Q: What does transition-state theory on rev-vdW-DF2//r²SCAN+rVV10 give for the reaction RuO4 → RuO4* (with its Ru=O added across a bond of the surface's Si, which opens) on a-Si3N4 with 4.3 F/nm² and 4.3 NH/nm² (in-plane cell area 1.16 nm², pressure of the gas 10 Pa) (remark: this method missed its lab check on sticking probabilities; its edge-sharing tetrahedra may be unusually reactive; one patch of a glass that a learned potential made; the product can fall back, so it assumes a further step that takes 1 s; the slab has a lower form; with estimated vibrations)?
A: The log₁₀ of the net reaction rate per surface site (s⁻¹) at 150 °C, side reactions ignored is -13.3, the log₁₀ of the net reaction rate per surface site (s⁻¹) at 250 °C, side reactions ignored is -13.3, the log₁₀ of the net reaction rate per surface site (s⁻¹) at 350 °C, side reactions ignored is -13.3 and the log₁₀ of the net reaction rate per surface site (s⁻¹) at 450 °C, side reactions ignored is -13.2.

Task: estimate the transition-state theory on r²SCAN+rVV10 result for the reaction Hacac → acac* + H* (by O-H scission, opening one of the surface's Si-O bonds; Hacac = acetylacetone (enol)) on model SiOCH: methylated a-SiO2, 2.8 Si-CH3 nm⁻², 1.4 OH nm⁻² (in-plane cell area 1.45 nm², pressure of the gas 10 Pa) (remark: this method missed its lab check on sticking probabilities; a lower path may exist; one patch of a glass that a learned potential made; the slab may have a lower form; with estimated vibrations).
Answer: log₁₀ of the net reaction rate per surface site (s⁻¹) at 150 °C, side reactions ignored -12.4, log₁₀ of the net reaction rate per surface site (s⁻¹) at 250 °C, side reactions ignored -10.3, log₁₀ of the net reaction rate per surface site (s⁻¹) at 350 °C, side reactions ignored -8.8 and log₁₀ of the net reaction rate per surface site (s⁻¹) at 450 °C, side reactions ignored -8.0

Task: estimate the transition-state theory on optB88-vdW//r²SCAN+rVV10 result for the reaction Hf(NMe2)4 → Hf(NMe2)3* + NMe2* (Hf(NMe2)4 = tetrakis(dimethylamido)hafnium) at a full inhibitor layer of pyridine (bound by pyridine → pyridine*; 2.5 per nm²) on bare Ru(0001) surface (in-plane cell area 1.57 nm², pressure of the gas 10 Pa) (remark: not checked against measurements; from a constrained structure, not a true saddle; the final products' energy is unknown; with estimated vibrations).
Answer: log₁₀ of the net reaction rate per surface site (s⁻¹) at 150 °C, side reactions ignored -23.8, log₁₀ of the net reaction rate per surface site (s⁻¹) at 250 °C, side reactions ignored -20.6 and log₁₀ of the net reaction rate per surface site (s⁻¹) at 350 °C, side reactions ignored -18.3

Q: What does transition-state theory on r²SCAN+rVV10 give for the reaction GeH4 → GeH3* + H* on a-Al2O3 with an OH site density of 7.2 sites/nm² (in-plane cell area 1.11 nm², pressure of the gas 10 Pa) (remark: this method missed its lab check on sticking probabilities; includes a surface proton's move; one patch of a glass that a learned potential made; the product can fall back, so it assumes a further step that takes 1 s; the slab has a lower form; with estimated vibrations)?
A: The log₁₀ of the net reaction rate per surface site (s⁻¹) at 150 °C, side reactions ignored is -21.0, the log₁₀ of the net reaction rate per surface site (s⁻¹) at 250 °C, side reactions ignored is -19.2, the log₁₀ of the net reaction rate per surface site (s⁻¹) at 350 °C, side reactions ignored is -18.0 and the log₁₀ of the net reaction rate per surface site (s⁻¹) at 450 °C, side reactions ignored is -17.1.

Q: What does transition-state theory on optB88-vdW//r²SCAN+rVV10 give for the reaction [C2H3O2]* + HfCp(OMe)3 → OMe* + [C2H3O2]Hf(C5H5)(OMe)2* (HfCp(OMe)3 = (cyclopentadienyl)trimethoxohafnium) at a full inhibitor layer of acetic acid (bound by AcOH → C2H3O2* + ½ H2; 7.4 per nm²), less one molecule per cell, on bare W(110) (1.48 nm² cell, gas at 10 Pa) (remark: not checked against measurements; from a constrained structure, not a true saddle; the final products' energy is unknown; with estimated vibrations)?
A: The log₁₀ of the net reaction rate per surface site (s⁻¹) at 150 °C, side reactions ignored is -58.4, the log₁₀ of the net reaction rate per surface site (s⁻¹) at 250 °C, side reactions ignored is -48.7 and the log₁₀ of the net reaction rate per surface site (s⁻¹) at 350 °C, side reactions ignored is -42.0.

Q: What does transition-state theory on r²SCAN+rVV10 give for the reaction O-H* + HfCp2Cl2 → O-Hf(C5H5)2Cl* + HCl (HfCp2Cl2 = dichlorobis(cyclopentadienyl)hafnium) at a full inhibitor layer of (dimethylamino)trimethylsilane (bound by SiMe3(NMe2) + H* → SiC3H9* + C2H7N; 2.5 per nm²), less one molecule per cell, on a-HfO2 with an OH site density of 6.7 sites/nm² (in-plane cell area 1.19 nm², pressure of the gas 10 Pa) (remark: not checked against measurements; from a constrained structure, not a true saddle; one patch of a glass that a learned potential made; with estimated vibrations)?
A: The log₁₀ of the net reaction rate per surface site (s⁻¹) at 150 °C, side reactions ignored is -5.3, the log₁₀ of the net reaction rate per surface site (s⁻¹) at 250 °C, side reactions ignored is -4.4 and the log₁₀ of the net reaction rate per surface site (s⁻¹) at 350 °C, side reactions ignored is -3.7.